formula	space group	theory	result
Ca3Au4In2Ga2	P-3m1	DFT-r2SCAN	Au–Ga nearest-neighbor distance 2.67 Å; Au–In nearest-neighbor distance 2.80 Å; Ca–Au nearest-neighbor distance 2.99 Å
ScHfRhPt	F-43m	DFT-r2SCAN	imaginary dielectric function ε_2 (interband only) at 0.5 eV 21; imaginary dielectric function ε_2 (interband only) at 0.75 eV 19; imaginary dielectric function ε_2 (interband only) at 1 eV 8.9; imaginary dielectric function ε_2 (interband only) at 1.25 eV 6.4; imaginary dielectric function ε_2 (interband only) at 1.5 eV 10; imaginary dielectric function ε_2 (interband only) at 2 eV 4.9
Zr2TiN	Immm	DFT-r2SCAN	unscreened plasma energy of the conduction electrons 3.52 eV; smallest principal Drude plasma energy ħω_p 2.72 eV; α_s (opaque sample) 46 %; visible light transmittance of a 10 nm film 25 %; mean imaginary part of the interband dielectric function from 800 to 2500 nm 26
Cu3CrS4	I-42m	DFT-r2SCAN	(ρλ)_max (worst transport axis) 50.4 ×10⁻¹⁶ Ω m²; degree of spin polarization of the current 100 %